With DFT-HSE06, we obtain for Hf substituting for V in A15 V3Pt in Pm-3n (8.33% Hf) a D(E) averaged from about 0.4 eV below to about 0.4 eV above EF of 0.678 states/eV per atom.